{"compound": "RbSF5", "space_group": "#62", "method": "r2SCAN+rVV10", "modulus of elasticity in shear [GPa]": 8, "Young's modulus [GPa]": 21}
{"compound": "Hf4PdCu", "space_group": "Cmmm", "method": "DFT-PBEsol", "modulus of elasticity in shear [GPa]": 60, "Young's modulus [GPa]": 156}
{"compound": "Y5Hg4Tl", "space_group": "P4/mmm", "method": "DFT (r2SCAN)", "modulus of elasticity in shear [GPa]": 29, "Young's modulus [GPa]": 76}
{"compound": "PtBiSb", "space_group": "#198", "method": "DFT (r2SCAN)", "modulus of elasticity in shear [GPa]": 47, "Young's modulus [GPa]": 123}
{"compound": "Mg3MnS4", "space_group": "P-43m", "method": "DFT (r2SCAN)", "modulus of elasticity in shear [GPa]": 20, "Young's modulus [GPa]": 55}
{"compound": "Zr6Co16Ge7", "space_group": "Fm-3m", "method": "DFT (r2SCAN)", "modulus of elasticity in shear [GPa]": 101, "Young's modulus [GPa]": 255}
{"compound": "AuGe2", "space_group": "#58", "method": "DFT (r2SCAN)", "modulus of elasticity in shear [GPa]": 24, "Young's modulus [GPa]": 66}
{"compound": "Sc2SeO6", "space_group": "#19", "method": "DFT (r2SCAN)", "modulus of elasticity in shear [GPa]": 68, "Young's modulus [GPa]": 180}